Simulation summary

[hybrid DFT (HSE06)] Co₂Ni₃Ru₃ [Immm] (remark: doubtful): energy of mixing from CoNi3 and CoRu3 in the P4/mmm structure = -149.5 meV/atom